Crystal & Space group & Theory & r2SCAN superconducting critical temperature from the anisotropic Eliashberg equations [K] & expt. \\
\hline
Nb-Co-Cu compound Nb$_4$CoCu & P4/mcc & anisotropic Eliashberg theory in r²SCAN & 9.3 & - \\
YC$_2$ (yttrium dicarbide) & C2/m & anisotropic Eliashberg theory in r²SCAN & 0.0 & YC2 (CaC2 type, I4/mmm): superconducting temperature 3.88 K (approximate, earlier report) \\
Zr-Ga compound Zr$_2$Ga$_3$ & Fdd2 & anisotropic Eliashberg theory in r²SCAN & 0.1 & - \\
Ba$_2$Al$_2$GeSi & P$\bar{6}$m2 & anisotropic Eliashberg theory in r²SCAN & 8.6 & - \\